Computed values

formula	symmetry	theory	remark	net magnetization [μ_B/atom]
La<sub>4</sub>Mn<sub>8</sub>GeSi<sub>3</sub>C<sub>4</sub>	#25	r²SCAN	-	0.0
Al2S3	R-3c	r²SCAN	-	0.0
BaNd2CuO5	P4/mbm	r²SCAN	4f moments left out; the magnetic order is undecided	0.1
ZrAsF	#198	r2SCAN+rVV10	-	0.0